Computed values

optB88-vdW predicts that Hf4SnSSe9 [Cm] (remark: doubtful: it includes the strain energy of another functional's geometry) has a formation enthalpy of -1.21 eV/atom. r2SCAN predicts that HgPbMg2Te4 [C2/m] has a formation enthalpy of -0.59 eV/atom. HSE06 gives TaW2Pt [Fm-3m] (remark: doubtful: it includes the strain energy of another functional's geometry) a formation enthalpy of 0.25 eV/atom. optB88-vdW gives Ti5W [P6/mmm] (remark: doubtful: it includes the strain energy of another functional's geometry) a formation enthalpy of 0.04 eV/atom. PBEsol gives CoNiInSb [Pmma] a formation enthalpy of -0.10 eV/atom. r2SCAN gives Zr5Ni2Pt [P-4m2] a formation enthalpy of -0.32 eV/atom. MACE-MPA-0 (machine-learned potential) predicts that Zr2Li3Ga [Fmmm] has a formation enthalpy of 0.01 eV/atom. r2SCAN predicts that SrPd3Au2 [P6/mmm] has a formation enthalpy of -0.52 eV/atom. optB88-vdW predicts that NbMoWPt2Si6 [P1] (P1 ordered phase, 100% dissimilar pairs) (remark: doubtful: it includes the strain energy of another functional's geometry) has a formation enthalpy of -0.14 eV/atom. LDA predicts that MgVN2 [R-3m] (spins ferromagnetic) (remark: doubtful: it includes the strain energy of another functional's geometry) has a formation enthalpy of -1.34 eV/atom. PET-OMat-S (machine-learned potential) predicts that HfMnIr2Co2Ga2 [P-4m2] has a formation enthalpy of -0.48 eV/atom. r2SCAN gives HgCdSeTe [P-4m2] a formation enthalpy of -0.42 eV/atom. r2SCAN gives Pb4CdS5 [Immm] a formation enthalpy of -0.67 eV/atom. HSE06+D3(BJ) gives InPS [C2/m] a formation enthalpy of -0.32 eV/atom. PET-OMat-S (machine-learned potential) gives NaLi2AcP2 [P-3m1] a formation enthalpy of -0.91 eV/atom. PBEsol predicts that MgInCoCl6 [P312] has a formation enthalpy of -1.10 eV/atom.